DFT results

* amorphous Hf0.55Al0.26Ba0.19O1.1N0.387: r²SCAN+rVV10 (remark: a learned potential made the glass) density 7.198 g/cm³, Young's modulus 110 GPa, mean coordination of the cations 5.68, mean bond length 2.238 Å, formation energy -2.96 eV/atom
* amorphous 39.7Al2O3–19La2O3–28.6SiO2–12.7TiO2 (mol%): a learned potential density 3.834 g/cm³, number density 74.23 atoms/nm³, mean coordination of the cations 5.031
* amorphous As17Ga6Se64.7S12.3: a learned potential density 3.997 g/cm³, number density 33.45 atoms/nm³, mean coordination 2.312
* amorphous 81HfO2–10.1Al2O3–8.9Y2O3 (mol%): r²SCAN+rVV10 (remark: a learned potential made the glass) density 8.016 g/cm³, Young's modulus 152 GPa, mean coordination of the cations 6.09, mean bond length 2.099 Å, formation energy -3.68 eV/atom
* amorphous 55.5In2O3–31.9GeO2–12.6Ga2O3 (mol%): r²SCAN with HSE06's shift (remark: a learned potential made the glass) refractive index at 633 nm 2.033
* amorphous La0.54Y0.36Sr0.1O1.055N0.264: r²SCAN+rVV10 (remark: a learned potential made the glass) density 5.617 g/cm³, Young's modulus 76.2 GPa, mean coordination of the cations 5.63, mean bond length 2.406 Å, formation energy -3.14 eV/atom
* amorphous 95SiO2–5TiO2 (mol%): r²SCAN with HSE06's shift (remark: a learned potential made the glass) refractive index at 633 nm 1.487
* amorphous Ga30As11Se59: r²SCAN+rVV10 (remark: a learned potential made the glass) density 4.669 g/cm³, Young's modulus 30.8 GPa, mean coordination 3.01, mean bond length 2.439 Å, formation energy -0.453 eV/atom
* amorphous 17ZrO2–83TeO2 (mol%): DFT (r2SCAN) (remark: a learned potential made the glass) static dielectric constant 22.8
* amorphous 53Nb2O5–47Ta2O5 (mol%): r²SCAN+rVV10 (remark: a learned potential made the glass) density 5.575 g/cm³, Young's modulus 72.5 GPa, mean coordination of the cations 5.56, mean bond length 1.955 Å, formation energy -2.91 eV/atom
* amorphous 89.5SiO2–5.5Al2O3–5La2O3 (mol%): hybrid DFT (HSE06) (remark: a learned potential made the glass) calculated gap with tail states 6.08 eV
* amorphous 36.1Al2O3–47.6BaO–16.3MgO (mol%): r²SCAN+rVV10 (remark: a learned potential made the glass) density 4.036 g/cm³, Young's modulus 68.9 GPa, mean coordination of the cations 5.10, mean bond length 2.274 Å, formation energy -3.17 eV/atom
* amorphous Si oxynitride with 34% N: r²SCAN with HSE06's shift (remark: a learned potential made the glass) calculated Tauc gap 5.25 eV, refractive index at 633 nm 1.644
* amorphous 85.7SiO2–8B2O3–6.3Al2O3 (mol%): r²SCAN with HSE06's shift (remark: a learned potential made the glass) calculated Tauc gap 7.48 eV, refractive index at 633 nm 1.480
* amorphous B60Si40 oxide: r²SCAN with HSE06's shift (remark: a learned potential made the glass) calculated Tauc gap 7.91 eV, refractive index at 633 nm 1.461
* amorphous 83HfO2–17ZrO2 (mol%): r²SCAN with HSE06's shift (remark: a learned potential made the glass) calculated Tauc gap 5.30 eV, refractive index at 633 nm 2.105
* amorphous Al0.43Hf0.29Zr0.28O1.276N0.339: r²SCAN with HSE06's shift (remark: a learned potential made the glass) calculated Tauc gap 4.12 eV, refractive index at 633 nm 2.124
* amorphous 58.6SiO2–14.9Al2O3–26.4SrO (mol%): r²SCAN+rVV10 (remark: a learned potential made the glass) density 2.939 g/cm³, Young's modulus 66.2 GPa, mean coordination of the cations 4.67, mean bond length 1.982 Å, formation energy -3.14 eV/atom
* amorphous As17P8Se75: r²SCAN with HSE06's shift (remark: a learned potential made the glass; this method failed a lab check: Tauc gap, between like materials) calculated Tauc gap 1.49 eV
* amorphous 96.9ZrO2–3.1Al2O3 (mol%): r²SCAN with HSE06's shift (remark: a learned potential made the glass) calculated Tauc gap 5.11 eV, refractive index at 633 nm 2.177
* amorphous Ge16Sb16Se68: DFT (r2SCAN) (remark: a learned potential made the glass) static dielectric constant 12.8
* amorphous Hf65Mg18Al17 oxide: r²SCAN+rVV10 (remark: a learned potential made the glass) density 7.854 g/cm³, Young's modulus 149 GPa, mean coordination of the cations 5.91, mean bond length 2.056 Å, formation energy -3.54 eV/atom
* amorphous Sb31As18S41Te10: DFT (r2SCAN) (remark: a learned potential made the glass) static dielectric constant 20.9
* amorphous Si50Ti25Zn25 oxide: DFT (r2SCAN) (remark: a learned potential made the glass) static dielectric constant 8.34